Computed values

We ran r2SCAN meta-GGA on Mo1 O8 Ta3 in Cm and found that its magnetic moment is 0.18 μ_B/atom.
We ran DFT (PBE) on the (110) face of B1 Co1 Fe1 in Fmmm (t_film = 5.3 Å) and found that its magnetic moment is 1.10 μ_B/atom.
We ran LAK on FeNiB in Fmmm and found that its magnetic moment is 0.89 μ_B/atom.
We ran PBEsol+U on the (100) face of O4 Ru1 Ti1 in Cmmm (t_film = 6.5 Å) and found that its magnetic moment is 0.07 μ_B/atom.
We ran DFT (PBEsol) on Ru2FePb in Fm-3m and found that its magnetic moment is 1.05 μ_B/atom.
When alpha-Na2IrO3 is calculated with DFT (PBEsol), the magnetic moment is 0.16 μ_B/atom.
We ran DFT-LDA on a 2D slab of Se1 Te1 V1 in P3m1 (1-layer) and found that its magnetic moment is 0.22 μ_B/atom.
When Cr1 Te3 Zn2 in Imm2 is calculated with DFT (PBE), the magnetic moment is 0.67 μ_B/atom.
When a (110) film of NiPt (about 12 Å thick ({100} on the underlying cubic axes), with Fe for the outermost Pt) is calculated with DFT (PBEsol), the magnetic moment is 1.00 μ_B/atom.
When O2 Sm2 Te1 in I4/mmm is calculated with DFT (PBEsol), the magnetic moment is 2.01 μ_B/atom.
When the (100) face of Cu1 Mn2 Sn1 in Ama2 (t_film = 8.6 Å) is calculated with DFT-LDA, the magnetic moment is 1.53 μ_B/atom.
When the (11-20) face of Cd1 Ni1 Se2 in R3m (t_film = 8.2 Å) is calculated with DFT (PBEsol), the magnetic moment is 0.08 μ_B/atom.
When the (010) face of Co1 Fe5 in Cmmm (t_film = 8.0 Å) is calculated with DFT (PBE), the magnetic moment is 2.45 μ_B/atom.
We ran HSE03 on the (11-20) face of Se1 V1 in P6_3/mmc (t_film = 7.3 Å) (remark: not the ground state) and found that its magnetic moment is 1.25 μ_B/atom.
We ran WC on the (111) face of Fe in Im-3m (t_film = 12.7 Å) and found that its magnetic moment is 2.02 μ_B/atom.
When Mn1 O8 Sb2 Sn1 in C2/m is calculated with DFT (PBE), the magnetic moment is 0.39 μ_B/atom.
We ran DFT (PBE) on Co1 O3 Sn1 in R-3 and found that its magnetic moment is 0.60 μ_B/atom.
We ran DFT (PBEsol) on the (110) face of Co3 La2 in Cmce (t_film = 4.3 Å) and found that its magnetic moment is 0.50 μ_B/atom.
When Ag1 Cr2 Cu1 S8 Ti2 in Imm2 is calculated with BLYP, the magnetic moment is 0.42 μ_B/atom.
When the (11-20) surface of CoPd in P-6m2 (6.6 Å film) is calculated with DFT (PBEsol), the magnetic moment is 1.11 μ_B/atom.
We ran r2SCAN0 on a 2D slab of CdCl2-type NiCl2 in R-3m (2 monolayers) and found that its magnetic moment is 0.67 μ_B/atom.
When BaMn2Sb2 in I4/mmm is calculated with DFT-LDA (remark: not the ground state), the magnetic moment is 1.30 μ_B/atom.
We ran DFT (PBEsol) on a (110)-oriented film of Mg1 O1 (about 7 Å thick, with nickel in place of the outermost magnesium) and found that its magnetic moment is 0.40 μ_B/atom.
When the (001) surface of Fe2Co3 in I4/mmm (21.3 Å film) is calculated with DFT (PBEsol), the magnetic moment is 2.12 μ_B/atom.